First-principles data

H_i defect in amorphous In-Zn oxide, cation ratio In:Zn = 2:1 was studied in DD-PBE0 (remark: a learned potential made the glass; not checked against measurements), where its standard deviation over samples of the transition level (+1/-1, between each charge's most stable site, counting only the hydride at -1) equals 0.08 eV.
interstitial H in amorphous In-Ga-Zn oxide (In:Ga:Zn = 1:1:4) was studied in HSE06 hybrid DFT (remark: a learned potential made the glass; not checked against measurements; the RPA puts such levels lower in energy), where its standard deviation over samples of the transition level (+1/-1, between each charge's most stable site, counting only the hydride at -1) equals 0.16 eV.
V_O in amorphous In-Ga-Zn-O (In:Ga:Zn = 2:1:1 at. ratio) was studied in r2SCAN meta-GGA (remark: a learned potential made the glass; not checked against measurements; the RPA puts such levels lower in energy), where its standard deviation over samples of the transition level (+2/0, between each charge's most stable site) equals 0.15 eV.
Within DD-PBE0, H at an interstitial site in amorphous In-Ga-Zn oxide (In:Ga:Zn = 5:1:3 at. ratio) (remark: a learned potential made the glass; not checked against measurements) is found to have a standard deviation over samples of the transition level (+1/-1, between each charge's most stable site, counting only the hydride at -1) of 0.17 eV.
oxygen vacancy (V_O) in amorphous gallium zinc oxide with Ga:Zn = 1:5 was studied in r2SCAN meta-GGA (remark: a learned potential made the glass; not checked against measurements; the RPA puts such levels lower in energy), where its standard deviation over samples of the transition level (+2/0, between each charge's most stable site) equals 0.12 eV.
oxygen vacancy (V_O) in amorphous indium zinc oxide with In:Zn = 1:2 was studied in HSE06 hybrid DFT (remark: a learned potential made the glass; not checked against measurements; the RPA puts such levels lower in energy; some of its traps are shallow in r2SCAN, and may ionise in a larger cell), where its standard deviation over samples of the transition level (+2/0, between each charge's most stable site) equals 0.14 eV.
Within HSE06 hybrid DFT, H_i defect in amorphous Ga-Zn oxide, cation ratio Ga:Zn = 5:1 (remark: a learned potential made the glass; not checked against measurements; the RPA puts such levels lower in energy) is found to have a standard deviation over samples of the transition level (+1/-1, between each charge's most stable site, counting only the hydride at -1) of 0.14 eV and a standard deviation over samples of the transition level (+1/-1, between each charge's most stable site) of 0.16 eV.
Within HSE06 hybrid DFT, oxygen vacancy in amorphous InGaZnO4 (cooling rate 270 K/ps) (remark: a learned potential made the glass; not checked against measurements; the RPA puts such levels lower in energy) is found to have a standard deviation over samples of the transition level (+2/0, between each charge's most stable site) of 0.21 eV.
an O vacancy in amorphous In-Ga-Zn oxide (In:Ga:Zn = 1:2:1) was studied in HISS (remark: a learned potential made the glass; not checked against measurements), where its standard deviation over samples of the transition level (+2/0, between each charge's most stable site) equals 0.21 eV.
Within HSE06 (relaxed in HSE06), an O vacancy in amorphous In-Ga oxide (In:Ga = 2:1) (remark: a learned potential made the glass; not checked against measurements; the RPA puts such levels lower in energy; some of its traps are shallow in r2SCAN, and may ionise in a larger cell) is found to have a standard deviation over samples of the transition level (+2/0, between each charge's most stable site) of 0.09 eV.
Within DD-PBE0, V_O in amorphous In-Ga-Zn-O (In:Ga:Zn = 2:1:2 at. ratio) (remark: a learned potential made the glass; not checked against measurements) is found to have a standard deviation over samples of the transition level (+2/0, between each charge's most stable site) of 0.12 eV.
Within HSE06 hybrid DFT, H_i defect in amorphous Ga-Zn oxide, cation ratio Ga:Zn = 1:1 (remark: a learned potential made the glass; not checked against measurements; the RPA puts such levels lower in energy) is found to have a standard deviation over samples of the transition level (+1/-1, between each charge's most stable site, counting only the hydride at -1) of 0.15 eV and a standard deviation over samples of the transition level (+1/-1, between each charge's most stable site) of 0.14 eV.